Simulation summary

Au2Ag7InSn2 (Amm2); r2SCAN; a-axis lattice constant: 9.457 Å; b-axis lattice constant: 3.046 Å; c: 16.03 Å
monoclinic Ge2Si9Sn (Cm, #8), gallium dopant on a tin site, sublattice concentration 1/4; r2SCAN; a-axis lattice constant: 17.15 Å; b-axis lattice constant: 3.915 Å; c: 7.857 Å; average nearest-neighbor distance at the 4-coordinate dopant site: 2.392 Å; atomic volume change ΔΩ/Ω_0: -1.027 %